Calculated properties

We ran PBE0-D3(BJ)//ωB97X-D3(BJ) on the gas-phase dissociative electron attachment e⁻ + La(OH)(OEt)2 → La(OEt)2 + OH⁻ (remark: not checked against measurements) and found that its thermochemical threshold energy at 0 K is 3.37 eV.
When the gas-phase ion-pair formation e⁻ + YCl2(NMe2) → YCl2⁻ + NMe2⁺ (rearranged) + e⁻ is calculated with r²SCAN-D4//ωB97X-D3(BJ) (remark: not checked against measurements), the thermochemical threshold energy at 0 K is 8.41 eV.
We ran r²SCAN-D4//ωB97X-D3(BJ) on the gas-phase dissociative ionization e⁻ + Zr(NMe2)3(OSiH3) → Zr(NMe2)3⁺ + SiH3O + 2 e⁻ (remark: not checked against measurements) and found that its thermochemical threshold energy at 0 K is 10.78 eV.
We ran ωB97M-V//ωB97X-D3(BJ) on the gas-phase ion-pair formation e⁻ + W(NMe2) → W⁻ + NMe2⁺ (rearranged) + e⁻ (remark: not checked against measurements) and found that its thermochemical threshold energy at 0 K is 8.29 eV.
We ran ωB97M-V//ωB97X-D3(BJ) on the gas-phase dissociative electron attachment e⁻ + Co(CO)2(NO)(NCMe) → Co(CO)2(NCMe) + NO⁻ (NCMe: acetonitrile) (remark: not checked against measurements; spin-contaminated) and found that its thermochemical threshold energy at 0 K is 1.34 eV.
When the gas-phase dissociative ionization e⁻ + P(NHMe)3 → P(NHMe)2 + NHMe⁺ (rearranged) + 2 e⁻ is calculated with ωB97M-V//ωB97X-D3(BJ) (remark: not checked against measurements), the thermochemical threshold energy at 0 K is 9.24 eV.
We ran CCSD(T)//ωB97X-D3(BJ) on the gas-phase ion-pair formation e⁻ + HfCl3(NMe2) → HfCl3⁻ + NMe2⁺ (rearranged) + e⁻ (remark: not checked against measurements) and found that its thermochemical threshold energy at 0 K is 8.56 eV.
We ran B2GP-PLYP-D3(BJ)//ωB97X-D3(BJ) on the isolated-molecule reaction TiCl4(thf) + e⁻ → [TiCl3(thf)]⁺ + Cl + 2 e⁻ (thf: tetrahydrofuran) (remark: not checked against measurements) and found that its thermochemical threshold energy at 0 K is 10.02 eV.
We ran CCSD(T)//ωB97X-D3(BJ) on the gas-phase dissociative ionization e⁻ + YCl2(NMe2) → YCl(NMe2) + Cl⁺ + 2 e⁻ (remark: not checked against measurements) and found that its thermochemical threshold energy at 0 K is 18.30 eV.
When the gas-phase dissociative ionization e⁻ + SbH2(NHtBu) → SbH2 + NHtBu⁺ (rearranged) + 2 e⁻ is calculated with PBE0-D3(BJ)//ωB97X-D3(BJ) (remark: not checked against measurements), the thermochemical threshold energy at 0 K is 7.19 eV.
We ran ωB97M-V//ωB97X-D3(BJ) on the gas-phase ion-pair formation e⁻ + Mg(NMe2)2 → Mg(NMe2)⁻ + NMe2⁺ (rearranged) + e⁻ (remark: not checked against measurements) and found that its thermochemical threshold energy at 0 K is 7.44 eV.
We ran r²SCAN-D4//ωB97X-D3(BJ) on gas-phase dissociative attachment (e + Cr(CO)5(PF3) → PF3 + Cr(CO)5⁻) (remark: not checked against measurements) and found that its thermochemical threshold energy at 0 K is -0.62 eV.
When the gas-phase dissociative ionization e⁻ + SeMe(tBu) → SeMe⁺ + tBu + 2 e⁻ is calculated with PBE0-D3(BJ)//ωB97X-D3(BJ) (remark: not checked against measurements), the thermochemical threshold energy at 0 K is 11.15 eV.
We ran ωB97M-V//ωB97X-D3(BJ) on the gas-phase dissociative ionization e⁻ + NbO(OH)(OiPr)2 → Nb(OH)(OiPr)2 + O⁺ + 2 e⁻ (remark: not checked against measurements; a ground state's spin is unsure) and found that its thermochemical threshold energy at 0 K is 21.37 eV.
When the DD process e⁻ + Ru(CO)4(NC5H5) → Ru(CO)4⁻ + NC5H5⁺ + e⁻ in the gas phase (py: pyridine) is calculated with B2GP-PLYP-D3(BJ)//ωB97X-D3(BJ) (remark: not checked against measurements), the thermochemical threshold energy at 0 K is 8.34 eV.
When the gas-phase dissociative ionization e⁻ + CoCp(CO)(NMe3) → Co(CO)(NMe3)⁺ + Cp + 2 e⁻ is calculated with r²SCAN-D4//ωB97X-D3(BJ) (remark: not checked against measurements; the double hybrid and the other functionals disagree; a ground state's spin is unsure), the thermochemical threshold energy at 0 K is 8.73 eV.
We ran PBE0-D3(BJ)//ωB97X-D3(BJ) on the gas-phase dissociative electron attachment e⁻ + IrCp(CO)(thf) → Ir(CO)(thf) + Cp⁻ (thf: tetrahydrofuran) (remark: not checked against measurements) and found that its thermochemical threshold energy at 0 K is 1.12 eV.
When gas-phase dissociative attachment (e + Te(CF3)2 → CF3 + Te(CF3)⁻) is calculated with CCSD(T)//ωB97X-D3(BJ) (remark: not checked against measurements), the thermochemical threshold energy at 0 K is -0.49 eV.
We ran CCSD(T)//ωB97X-D3(BJ) on the gas-phase dissociative electron attachment e⁻ + IrCp(N2) → Ir(N2)⁻ + Cp (remark: not checked against measurements; a ground state's spin is unsure) and found that its thermochemical threshold energy at 0 K is 2.19 eV.
When the gas-phase dissociative ionization e⁻ + S(OEt)2 → S(OEt) + OEt⁺ (rearranged) + 2 e⁻ is calculated with PBE0-D3(BJ)//ωB97X-D3(BJ) (remark: not checked against measurements), the thermochemical threshold energy at 0 K is 8.94 eV.
When the gas-phase ion-pair formation e⁻ + BCl2(NC4H8) → BCl(NC4H8)⁺ + Cl⁻ + e⁻ (ligand: pyrrolidino) is calculated with ωB97M-V//ωB97X-D3(BJ) (remark: not checked against measurements), the thermochemical threshold energy at 0 K is 7.80 eV.
When the gas-phase dissociative ionization e⁻ + Si(NH2)(NMe2) → Si(NH2) + NMe2⁺ (rearranged) + 2 e⁻ is calculated with CCSD(T)//ωB97X-D3(BJ) (remark: not checked against measurements), the thermochemical threshold energy at 0 K is 9.52 eV.
We ran PBE0-D3(BJ)//ωB97X-D3(BJ) on the gas-phase dissociative electron attachment e⁻ + La(NH2)(NEtMe)2 → La(NH2)(NEtMe) + NEtMe⁻ (remark: not checked against measurements) and found that its thermochemical threshold energy at 0 K is 2.80 eV.
We ran CCSD(T)//ωB97X-D3(BJ) on the gas-phase dissociative electron attachment e⁻ + TiCp(NMe2) → TiCp⁻ + NMe2 (remark: not checked against measurements; a ground state's spin is unsure) and found that its thermochemical threshold energy at 0 K is 3.25 eV.